| crystal | case | method | remark | quadrupole coupling C_Q of ¹⁷O [MHz] | field-gradient asymmetry η |
|---|---|---|---|---|---|
| InGaZnO4 with an amorphous structure | O atom (bonded to 1 In and 2 Ga; 2.17 Å from the defect) at interstitial H (charge -1; as a hydroxyl; nearest metals Ga at 2.2 Å, Zn at 2.4 Å, Ga at 2.4 Å, In at 2.9 Å and Ga at 3.0 Å) | r²SCAN | such values missed their lab check; a learned potential made the glass; metals trap two of the electrons, and in HSE06 such forms are almost never as stable as charge +1; includes a lasting rearrangement of the glass | 6.04 | 0.30 |